First-principles data

[HSE06] La4GeTe3 (space group #65), Te-site Se (site 2 of 2), 1 of 12 replaced: substitution energy E_sub = -0.7 eV